Simulation summary

DFT-HSE06 gives rocksalt PbSe a calculated Eg (direct) of 0.78 eV, a volumetric mass density of 8.09 g/cm^3 and an energy relative to the most stable decomposition products of -337 meV/atom. Measurements on it find a smallest direct gap of 0.29 eV (rocksalt, 300 K, direct) and a density of 8.15 g/cm³ (300 K).
DFT-r2SCAN predicts that the Ti-Al-Sn compound Ti5Al2Sn (space group Fmmm, no. 69) has an average volume per atom of 17.5 Å³ per atom.
DFT-r2SCAN predicts that the (20-21) facet of iron aluminum boride Fe10Al6B (space group P-31m, no. 162) (remark: perhaps lowered by a distortion) has a specific surface energy of 1.95 J/m^2.
DFT-r2SCAN gives SrAg2 (space group Imma) a r2SCAN square-wire resistivity ρ (w = 8 nm, T = 300 K, any SOC correction included) of 22.6 μΩ-cm, a τ_Drude (300 K, r2SCAN, SOC-corrected where applicable) of 23.2 fs, an electrical resistivity due to phonon scattering at 77 K in the Ziman approximation, using r2SCAN with any correction for spin-orbit interaction of 2.18 μΩ-cm, a plasma frequency ωp (r²SCAN, with any spin-orbit correction) of 4.56 eV, a temperature coefficient of the phonon-limited resistivity at 300 K (r2SCAN, with any spin-orbit correction) of 0.342 % per K and a resistivity anisotropy ρ_max/ρ_min (r2SCAN, with any spin-orbit correction) of 1.65.
DFT-r2SCAN gives the Li-In compound Li2In5 (space group C2/m, no. 12) a volumetric mass density of 6.15 g/cm^3, an energy relative to the most stable decomposition products of 25 meV/atom, a cohesive energy of the solid of 2.37 eV atom⁻¹ and a DOS at the Fermi level of 0.31 per eV per atom.
DFT-r2SCAN gives the (11-20) facet of hafnium aluminum nitride Hf5Al3N (space group P6_3/mcm, no. 193) a specific surface energy of 2.14 J/m^2.
G0W0@r2SCAN (with r2SCAN's spin-orbit coupling added) predicts that the calcium zinc oxide CaZnO2 (space group Pmc2_1, no. 26) has a smallest direct bandgap in single-shot GW (G₀W₀) with spin–orbit effects of 4.11 eV and a calculated Eg,dir − Eg (G0W0+SOC) of 0.04 eV.
revTPSS predicts that the Ta-Ru-Cu compound Ta3Ru4Cu (space group Pmmm, no. 47) has an average volume per atom of 14.8 Å³ per atom.
DFT-r2SCAN gives Sr2CuCoN2 (space group P42/mnm) a B0 of 93 GPa.
the Bethe-Salpeter equation (on r2SCAN's bands) predicts that CaCeV2O8 (space group I-4m2) has an Eb^BSE (lowest singlet exciton) of 0.905 eV, a ΔEST of 5.6 meV, a polarization-maximized oscillator strength of the lowest bright excitonic transition of 1.1 per nm³, a total oscillator strength per unit volume of the lowest-energy bright exciton of 0.38 per nm³, a splitting between the lowest singlet and the first non-dark singlet of 0.000 meV and an energy of the first bright exciton relative to the lowest singlet exciton of 0.000 meV.
DFT-r2SCAN gives the sodium silver hafnium telluride NaAg3HfTe4 (space group P-43m, no. 215) a κph,a (300 K, r2SCAN BTE) of 0.81 W/m-K, a BTE-calculated b-direction phonon thermal conductivity κph at 300 K in r2SCAN of 0.81 W/m-K, a lattice thermal conductivity along the c axis at 300 K (BTE, r2SCAN) of 0.81 W/m-K, a phonon mean free path at 50% cumulative lattice thermal conductivity at 300 K (BTE, r2SCAN) of 18.7 nm, an isotopically pure average lattice thermal conductivity at 300 K (r2SCAN, BTE) of 0.82 W/m-K and a 4-phonon to total scattering rate ratio for heat-carrying modes (phonon BTE, r2SCAN, 300 K) of 25.5 %.
r2SCANh predicts that the cesium thallium oxide CsTlO2 (space group P6_3/mmc, no. 194) has an average volume per atom of 18.0 Å³ per atom.